gaseous CHFBr2 (name: dibromofluoromethane) was studied in binary-encounter-Bethe (BEB) theory on Hartree-Fock orbitals with an ωB97M-V threshold (remark: this method missed its lab check), where its total electron-impact ionization cross section at the peak equals 10.2 Å².
A Cu atom occupying a Ga lattice site adjacent to a Te atom occupying an As lattice site in zinc-blende gallium arsenide (F$\bar{4}$3m, #216) (q = -1) was studied in DFT-r2SCAN, where its avg. Bader charge (3 As sites, 3.0 Å from defect center) equals -0.60 e, its avg. Bader charge (3 Ga sites, 3.3 Å from defect center) equals 0.64 e, its avg. Bader charge (5 Ga sites, 4.1 Å from defect center) equals 0.66 e and its avg. Bader charge (3 Ga sites, 4.9 Å from defect center) equals 0.66 e.
A C atom (in C6H17N3Zr; bonded to 2 H and N) of the adsorbed product of the step O-Zr(NMe2)3* + H → O-Zr(NMe2)2(NMeCH2)* + H2 (earlier: Zr(NMe2)4 binds at O-H and loses NMe2 as HNMe2) on (101) surface of α-cristobalite SiO$_2$ with a single-silanol density of 4.9 nm⁻² (coverage 0.61 × 10¹⁴ cm⁻²) was studied in r2SCAN ΔSCF on r2SCAN+rVV10 geometries (remark: not checked against measurements; the product may have lower forms; about the mean of a spin-split line), where its C 1s BE shift relative to the average over 8 C atoms with 3 H and one N neighbor in free Zr(NMe2)4 molecules equals -1.32 eV, its initial-state part of the C 1s shift (relative to C bonded to 3 H and N in gaseous Zr(NMe2)4, a mean over 8 such atoms) equals 0.16 eV and its ΔE$_{FS}$(C 1s) relative to C bonded to 3 H and N in gaseous Zr(NMe2)4, averaged over 8 such atoms equals -1.48 eV.
gaseous BH3(NHMe2) (name: (dimethylamine)trihydridoboron) was studied in binary-encounter-Bethe (BEB) theory on G0W0 levels//ωB97X-D3(BJ) (remark: this method missed its lab check), where its total electron-impact ionization cross section at the peak equals 11.9 Å².
the reaction Rh(CH3C(O)CHC(CH2)O)* → Rh* + CH3C(O)CHC(CH2)O* on Rh(100) was studied in optB88-vdW//rev-vdW-DF2 (remark: the same calculation in rev-vdW-DF2 missed its lab check; the barrier may be too low, as DFT didn't follow the whole path; an earlier saddle may be higher), where its E$_a$ from the adsorbed reactant equals 0.96 eV.
Within DFT-HSE06, a V_O + H + F complex near the a-HfO$_2$/a-SiO$_2$ interface (at a depth of 1.2 Å in amorphous HfO$_2$ from interface 1) (remark: one site in one model; a metastable level; this method missed its lab check) is found to have a (+2/+1) charge transition level above the a-HfO$_2$ VBM of 4.54 eV and a (+1/0) charge transition level above the a-HfO$_2$ VBM of 1.99 eV.
Within rev-vdW-DF2, inward diffusion of N at the ferromagnetic Ni(111) surface (the most weakly bound atom of an adsorbed layer of 4.2 N atoms/nm² (2 per cell), with the others left on the surface, from its most stable site up to 2.15 Å deep to that 2.15 to 4.3 Å deep) (remark: not checked against measurements; not the effective barrier, as the route passes a lower minimum that would trap the atom) is found to have a transition-state energy relative to the initial state, excluding zero-point energy of 1.96 eV.
Within r2SCAN+rVV10 with HSE06 band edges + a hydrogenic model with r2SCAN's band mass, a La atom occupying a Pb lattice site in rock-salt lead selenide (at the chemical-potential limit giving the lowest formation energy, Δμ(La) = -3.87 eV, Δμ(Pb) = 0 eV (elemental references)) (remark: not checked against measurements) is found to have a formation energy at the VBM for charge state 0 of 0.19 eV.